First-principles data

InGaWO6 [P-31c], -0.5% uniaxial strain along [0001] by DFT-PBEsol -> volume 11.4 Å³ per atom
Na2Ga2SeTe3 [Fmm2], +1.2% biaxial strain in the (010) plane by DFT-PBEsol -> lattice constant a 6.733 Å, lattice constant b 11.28 Å, lattice constant c 11.35 Å, density 4.986 g/cm³, mean distance to the nearest neighbour 2.756 Å, shortest distance from Ga to its first shell of neighbours 2.456 Å
Pb5SSe3Te [R3m] by DFT (LDA) -> computed band gap 0.46 eV
ZrIr2Pt [P4/mmm] by PET-OMAD-S (machine-learned potential) -> elastic constant C44 178.0 GPa, Poisson's ratio (Hill average) 0.257, longitudinal speed of sound in a polycrystal 5.041 km/s, transverse speed of sound in a polycrystal 2.885 km/s, elastic Debye temperature 383.9 K